Computed values

crystal & symmetry & system & method & result \\
\hline
Ca3V2O3S4 & P63 & at 300 K & DFT (r2SCAN) & phonon thermal conductivity 1.5 W m-1 K-1; κ$_{lat}$ without phonon-isotope scattering 1.5 W m-1 K-1; lattice thermal conductivity at a grain size of 100 nm 1.3 W m-1 K-1; thermal diffusivity due to phonons 0.76 mm²/s; heat capacity at constant volume (C$_v$) 1.97 MJ/(m³ K); C$_v$-weighted anharmonic phonon linewidth as % of frequency 3.1 \\
CaSF & Cmce & at 600 K & DFT (r2SCAN) & phonon thermal conductivity 2.0 W m-1 K-1; κ$_{lat}$ without phonon-isotope scattering 2.0 W m-1 K-1; lattice thermal conductivity at a grain size of 100 nm 1.8 W m-1 K-1; thermal diffusivity due to phonons 0.84 mm²/s; heat capacity at constant volume (C$_v$) 2.34 MJ/(m³ K); C$_v$-weighted anharmonic phonon linewidth as % of frequency 6.5 \\
La$_2$Si$_2$O$_7$ (lanthanum disilicate) & No. 1 & 600 K & DFT (r2SCAN) & phonon thermal conductivity 1.3 W m-1 K-1; κ$_{lat}$ without phonon-isotope scattering 1.3 W m-1 K-1; lattice thermal conductivity at a grain size of 100 nm 1.2 W m-1 K-1; thermal diffusivity due to phonons 0.48 mm²/s; heat capacity at constant volume (C$_v$) 2.76 MJ/(m³ K); C$_v$-weighted anharmonic phonon linewidth as % of frequency 4.2 \\
YAl$_3$O$_6$ & No. 15 & 600 K & DFT (r2SCAN) & phonon thermal conductivity 4.5 W m-1 K-1; κ$_{lat}$ without phonon-isotope scattering 4.5 W m-1 K-1; lattice thermal conductivity at a grain size of 100 nm 3.8 W m-1 K-1; thermal diffusivity due to phonons 1.3 mm²/s; heat capacity at constant volume (C$_v$) 3.46 MJ/(m³ K); C$_v$-weighted anharmonic phonon linewidth as % of frequency 3.3 \\
Tb$_3$CuSnS$_7$ & No. 173 & 600 K & DFT (r2SCAN) & phonon thermal conductivity 0.65 W m-1 K-1; κ$_{lat}$ without phonon-isotope scattering 0.66 W m-1 K-1; lattice thermal conductivity at a grain size of 100 nm 0.58 W m-1 K-1; thermal diffusivity due to phonons 0.35 mm²/s; heat capacity at constant volume (C$_v$) 1.89 MJ/(m³ K); C$_v$-weighted anharmonic phonon linewidth as % of frequency 5.9 \\
SnP2N4 & Cmm2 & at 300 K & DFT (r2SCAN) & phonon thermal conductivity along the a axis 13 W m-1 K-1; b-axis lattice thermal conductivity 12 W m-1 K-1; lattice thermal conductivity along [001] 14 W m-1 K-1 \\
Cd$_2$Mn$_3$O$_8$ & No. 12 & 600 K & r²SCAN+U & phonon thermal conductivity 5.0 W m-1 K-1; κ$_{lat}$ without phonon-isotope scattering 5.0 W m-1 K-1; lattice thermal conductivity at a grain size of 100 nm 3.7 W m-1 K-1; thermal diffusivity due to phonons 1.5 mm²/s; heat capacity at constant volume (C$_v$) 3.37 MJ/(m³ K); C$_v$-weighted anharmonic phonon linewidth as % of frequency 2.4 \\
lithium niobite (LiNbO$_2$) & - & 300 K & DFT (r2SCAN) & phonon thermal conductivity 20 W m-1 K-1; κ$_{lat}$ without phonon-isotope scattering 21 W m-1 K-1; lattice thermal conductivity at a grain size of 100 nm 16 W m-1 K-1; thermal diffusivity due to phonons 6.3 mm²/s; heat capacity at constant volume (C$_v$) 3.24 MJ/(m³ K); C$_v$-weighted anharmonic phonon linewidth as % of frequency 1.6 \\